Simulation summary

Sc2Cu2Sn(110) surface [Cmmm, #65], 11.8 Å thick
functional: DFT (PBEsol)
γ_surf: 1.63 J/m^2

La3In2Ga(10-10) surface [P-3m1, #164], 4.7 Å thick
functional: r²SCAN+SOC
remark: doubtful: it includes the strain energy of another functional's geometry
γ_surf: 0.89 J/m^2

Hf4GeSi(100) surface [I422, #97], 13.1 Å thick
functional: PET-OMat-S (machine-learned potential)
γ_surf: 2.27 J/m^2

Ca2LaAg2Ge2(11-20) surface [R-3m, #166], 9.1 Å thick
functional: DFT (PBEsol)
γ_surf: 0.98 J/m^2

PbCO2Cl(110) surface [C2/m, #12], 8.3 Å thick
functional: HSE06 hybrid DFT
γ_surf: 0.11 J/m^2

Fe8Ir(100) surface [I4/mmm, #139], 8.5 Å thick
functional: DFT (PBEsol)
γ_surf: 2.93 J/m^2

Ca2CdSbBi(100) surface [Cmc21, #36], 7.0 Å thick
functional: PET-OMat-S (machine-learned potential)
γ_surf: 0.65 J/m^2

Cd2SnSiAs4 [I-4], (100) surface, 9.0 Å film
functional: r2SCAN meta-GGA
γ_surf: 0.74 J/m^2

Sr2PbSnO6 [P21/c], (010) surface, 11.8 Å film
functional: MACE-MPA-0+D3(BJ) (machine-learned potential)
γ_surf: 1.26 J/m^2

MnP-type PdSn(110) surface, 5.0 Å thick
functional: r²SCAN+SOC
remark: doubtful: it includes the strain energy of another functional's geometry
γ_surf: 1.00 J/m^2

rhombohedral barium bismuthate(10-10) surface [R-3, #148], 3.6 Å thick
functional: r²SCAN+SOC
remark: doubtful: it includes the strain energy of another functional's geometry
γ_surf: 0.67 J/m^2

Zr3CoNi2Al3(10-10) surface [P-62m, #189], 11.7 Å thick
functional: HSE06 hybrid DFT
remark: doubtful: it includes the strain energy of another functional's geometry
γ_surf: 2.17 J/m^2